Calculated properties

MACE-MPA-0 (machine-learned potential) predicts that CsOsBr6 (space group R-3m) has a minimum optical phonon frequency ω_min at the Γ point (imaginary modes negative) of -26.78 1/cm.
PET-OMat-S (machine-learned potential) predicts that tetragonal Co2NbGe2 (space group I4/mmm) has a minimum optical phonon frequency ω_min at the Γ point (imaginary modes negative) of 116.6 1/cm.
optPBE-vdW gives rhombohedral Ga2Se2Te (space group R3m) a minimum optical phonon frequency ω_min at the Γ point (imaginary modes negative) of -68.96 1/cm.
EAM (force field) gives orthorhombic AuPd4 (space group Immm) a minimum optical phonon frequency ω_min at the Γ point (imaginary modes negative) of 59.18 1/cm.
PET-MAD-S 1.6 (machine-learned potential) gives orthorhombic RbGeCl3 (space group Pmn21) a minimum optical phonon frequency ω_min at the Γ point (imaginary modes negative) of -114.1 1/cm.
SevenNet-l3i5 (machine-learned potential) gives tetragonal Ta2V2Cr7FeMo4 (space group I-42m) a minimum optical phonon frequency ω_min at the Γ point (imaginary modes negative) of 94.71 1/cm.
MACE-MPA-0 (machine-learned potential) gives cubic WMo7 (space group Fm-3m) a minimum optical phonon frequency ω_min at the Γ point (imaginary modes negative) of 19.12 1/cm.
N12 predicts that hexagonal SrRu2O6 (space group P63/mcm) has a minimum optical phonon frequency ω_min at the Γ point (imaginary modes negative) of 41.98 1/cm.
rVV10 gives triclinic C14H16N2O6 (space group P-1) (at 4 GPa) (remark: doubtful: the cell isn't fully relaxed) a minimum optical phonon frequency ω_min at the Γ point (imaginary modes negative) of 81.97 1/cm.
DFT-PBEsol gives tetragonal BaLi2HfSe4 (space group I-42m) a minimum optical phonon frequency ω_min at the Γ point (imaginary modes negative) of 61.37 1/cm, a mean electronic dielectric constant ε∞ of 5.711, a directionally averaged long-wavelength refractive index of 2.390 and a double refraction (ne − no) of 0.019.
rev-vdW-DF2 gives monoclinic SnGe3Se2Te2 (space group Pm) a minimum optical phonon frequency ω_min at the Γ point (imaginary modes negative) of 21.32 1/cm.
PET-OMat-S (machine-learned potential) predicts that PtCdIn (space group P4/nmm) has a minimum optical phonon frequency ω_min at the Γ point (imaginary modes negative) of 60.39 1/cm.
HISS predicts that tetragonal RhCd3Cu4 (space group I4/mmm) has a minimum optical phonon frequency ω_min at the Γ point (imaginary modes negative) of 69.01 1/cm.
PET-OMat-S (machine-learned potential) predicts that rhombohedral ZrNb3Co (space group R3m) has a minimum optical phonon frequency ω_min at the Γ point (imaginary modes negative) of 144.1 1/cm.
PET-OMAD-S (machine-learned potential) gives monoclinic Cu4Si2SeSTe4 (space group Cm) a minimum optical phonon frequency ω_min at the Γ point (imaginary modes negative) of 38.50 1/cm.
hybrid DFT (HSE06) predicts that orthorhombic NbRh2Co (space group Ama2) has a minimum optical phonon frequency ω_min at the Γ point (imaginary modes negative) of 118.1 1/cm.
DFT-PBEsol predicts that tetragonal AgGaGeSe4 (space group I-4) has a minimum optical phonon frequency ω_min at the Γ point (imaginary modes negative) of 51.07 1/cm.
DFT (r2SCAN) predicts that CaF2-type NiSi2 (-1.5% biaxial strain in the (001) plane) has a minimum optical phonon frequency ω_min at the Γ point (imaginary modes negative) of 312.9 1/cm.
PET-MAD-S 1.6 (machine-learned potential) gives trigonal CdSb2 (space group P-3m1) a minimum optical phonon frequency ω_min at the Γ point (imaginary modes negative) of 79.05 1/cm.
MACE-MPA-0+D3(BJ) (machine-learned potential) gives BiSbOS2 (space group P4/nmm) a minimum optical phonon frequency ω_min at the Γ point (imaginary modes negative) of -61.89 1/cm.
hybrid DFT (HSE06) gives cubic Cr6SnP (space group Pm-3) a minimum optical phonon frequency ω_min at the Γ point (imaginary modes negative) of 165.4 1/cm.
DFT-PBEsol gives trigonal Ag2CuIn (space group P3m1) a minimum optical phonon frequency ω_min at the Γ point (imaginary modes negative) of 54.80 1/cm.
PET-MAD-S 1.6 (machine-learned potential) gives tetragonal Hg2PoTe (space group P4/mmm) (+3% uniaxial strain along [110]) a minimum optical phonon frequency ω_min at the Γ point (imaginary modes negative) of 20.38 1/cm.
SevenNet-0 (machine-learned potential) predicts that ZnHg2S3 (space group Cc) has a minimum optical phonon frequency ω_min at the Γ point (imaginary modes negative) of 29.72 1/cm.
DFT (LDA) gives rhombohedral AgScSeTe (space group R3m) a minimum optical phonon frequency ω_min at the Γ point (imaginary modes negative) of 69.01 1/cm.
SevenNet-l3i5 (machine-learned potential) gives monoclinic Cr8Co6PdPt (space group P2/m) (remark: doubtful: it relaxed to a cell whose proportions differ from the given one's by over 8%) a minimum optical phonon frequency ω_min at the Γ point (imaginary modes negative) of -32.33 1/cm.
PET-OMat-S (machine-learned potential) predicts that Pd2Sn (space group P63/mmc) has a minimum optical phonon frequency ω_min at the Γ point (imaginary modes negative) of 49.62 1/cm.
PET-MAD-S 1.6 (machine-learned potential) gives orthorhombic Ga5AlP2As4 (space group Pmm2) a minimum optical phonon frequency ω_min at the Γ point (imaginary modes negative) of 56.28 1/cm.
DFT-PBEsol gives CaAuO2 (space group Cmmm) a minimum optical phonon frequency ω_min at the Γ point (imaginary modes negative) of 46.13 1/cm.
r2SCAN+D3(BJ) gives anti-CdCl2-type Cs2O a minimum optical phonon frequency ω_min at the Γ point (imaginary modes negative) of 54.34 1/cm.
rev-vdW-DF2 predicts that hexagonal NaAs4N3O6 (space group P6/mmm) has a minimum optical phonon frequency ω_min at the Γ point (imaginary modes negative) of -60.22 1/cm, a strong-absorption onset (α = 10 μm⁻¹) of 3.740 eV, a R(589 nm) of 13.24 %, a RI at 589 nm of 2.144, an imaginary refractive index (589 nm) of 0.000 and a RI at 193 nm of 2.018.
MACE-MPA-0 (machine-learned potential) predicts that tetragonal TaCoPt2Al4 (space group P4/mmm) has a minimum optical phonon frequency ω_min at the Γ point (imaginary modes negative) of -26.08 1/cm.